a free-standing (100) film of 7 cation layers cut from monoclinic (P21/c) ZrO2 (bare) was studied in one-shot HSE06 on r2SCAN+rVV10 orbitals and geometries (remark: this method missed its lab check; the k-mesh can miss a band edge), where its E_vac − E_VBM(bulk) on the side with the higher vacuum level equals 8.51 eV and its ionisation potential from the bulk valence band maximum at the lower-vacuum-level face equals 8.23 eV.
Within one-shot HSE06 on r2SCAN+rVV10 orbitals and geometries, a free-standing (001) film of 6 cation layers cut from monoclinic (P21/c) Hf0.5Zr0.5O2 (Hf and Zr in alternate planes, with 2 × (O replaced by 2 F) on each face per 27 Å² cell) (remark: this method missed its lab check; the k-mesh can miss a band edge) is found to have an IP (bulk VBM, average of both sides) of 10.16 eV.